[r2SCAN+rVV10] monoclinic C2H12B2N2 in P2_1/c, no. 14: hole mass (harmonic mean over directions) = 1.921 m_e